r2SCAN+rVV10 run on Na₂Ca₃I₈ (space group C2/m) finished: effective mass of electrons = 1.20 m_e